DFT results

a free-standing (001) film of 6 cation layers cut from polar orthorhombic (Pca21) HfO2 (polar axis c, with 1 × (OH⁻ added on the positive face and H⁺ added on the negative face) per 26 Å² cell) was studied in r2SCAN+rVV10 (remark: not checked against measurements), where its out-of-plane distance between metal-ion layers 1 and 2, numbered from the positively poled face equals 2.419 Å, its out-of-plane distance between metal-ion layers 2 and 3, numbered from the positively poled face equals 2.505 Å, its out-of-plane distance between metal-ion layers 3 and 4, numbered from the positively poled face equals 2.506 Å, its out-of-plane distance between metal-ion layers 4 and 5, numbered from the positively poled face equals 2.530 Å and its out-of-plane distance between metal-ion layers 5 and 6, numbered from the positively poled face equals 2.486 Å.
Within r2SCAN+rVV10, a free-standing (101) film of 3 cation layers cut from polar orthorhombic (Pca21) Hf0.5Zr0.5O2 (polar axis c, Hf and Zr in alternate planes, bare, faces named by its polarization as cut) (remark: not checked against measurements; the film left that phase as it relaxed, and what it became depends on the search) is found to have an out-of-plane distance between metal-ion layers 1 and 2, numbered from the positively poled face of 1.651 Å and an out-of-plane distance between metal-ion layers 2 and 3, numbered from the positively poled face of 1.665 Å.